Calculated properties

formula, space group, functional, result
orthorhombic Ag2MgGeS4, No. 31, r2SCAN, electron mass (along a) 0.24 m_e; electron mass (along c) 0.25 m_e; electron mass (along b) 0.28 m_e
triclinic C10H10CaO8S2, No. 2, r2SCAN+rVV10 shifted to the HSE06 gap, refractive index at long wavelengths 1.74; electronic permittivity 3.04; refractive index at 589 nm 1.80; birefringence at long wavelengths 0.287; birefringence at 589 nm 0.342; Abbe number 17
CeRu2B2, Fddd, r2SCAN, field gradient Vzz (Ru) 13.2 ×10²¹ V/m²; field gradient's asymmetry (Ru) 0.45; quadrupole coupling size (Ru) 147 MHz; highest NQR line (Ru) 42.5 MHz; field gradient Vzz (B) -1.05 ×10²¹ V/m²; field gradient's asymmetry (B) 0.78
tetragonal La5AsSe4, No. 139, r2SCAN+rVV10, states at the Fermi level per eV per atom of its element (La 5d) 0.76; states at the Fermi level per eV per atom of its element (La 4f) 0.18; states at the Fermi level per eV per atom of its element (As 4s) 0.002; states at the Fermi level per eV per atom of its element (As 4p) 0.076; states at the Fermi level per eV per atom of its element (Se 4p) 0.064